r²SCAN predicts that a Zn atom (bonded to 3 O and 1 H; to 4 O without the defect; 1.88 Å from the defect) at an O vacancy holding one H (charge +1; as H on metal; the missing O was bonded to 1 Ga and 3 Zn; nearest metals Ga at 1.7 Å, Zn at 2.0 Å, Zn at 2.3 Å, Zn at 2.6 Å and Ga at 3.8 Å) in low-density a-InGaZnO4 model with ρ = 4.75 g·cm⁻³ (remark: such values missed their lab check; a learned potential made the glass) has a nuclear quadrupole coupling constant C_Q of ⁶⁷Zn of 27.3 MHz and an electric field gradient asymmetry parameter of 0.49. HSE06 on r2SCAN geometries predicts that a Zn atom (bonded to 4 O; 3.26 Å from the defect) at an O vacancy holding one H (charge +1; as H on metal; the missing O was bonded to 1 In, 1 Ga and 1 Zn; nearest metals Ga at 1.6 Å, In at 2.1 Å, Zn at 2.4 Å, Zn at 3.2 Å and Zn at 3.3 Å) in amorphous In-Ga-Zn oxide (In:Ga:Zn = 1:1:2) (remark: such values missed their lab check; a learned potential made the glass) has a nuclear quadrupole coupling constant C_Q of ⁶⁷Zn of -16.0 MHz. HSE06 on r2SCAN geometries gives a Zn atom (bonded to 4 O at 1.89 to 1.98 Å) in amorphous 10:1:1 indium-gallium-zinc oxide (melt-quench model no. 3, without defects) (remark: such values missed their lab check; a learned potential made the glass) a nuclear quadrupole coupling constant C_Q of ⁶⁷Zn of -16.5 MHz. LAK on r2SCAN geometries predicts that a Zn atom (bonded to 4 O; 2.58 Å from the defect) at interstitial H (charge -1; as H on metal; nearest metals Zn at 1.6 Å, Zn at 1.7 Å, Zn at 2.6 Å, Zn at 2.6 Å and Zn at 2.8 Å) in indium zinc oxide (amorphous, 1 In per 3 Zn) (remark: such values missed their lab check; a learned potential made the glass; usually not the lowest form at this charge; includes a lasting rearrangement of the glass) has a nuclear quadrupole coupling constant C_Q of ⁶⁷Zn of -22.1 MHz.